Computed values

NaH3O2 (space group Pbca)
functional: optB88-vdW
electron effective mass: 0.49 m_e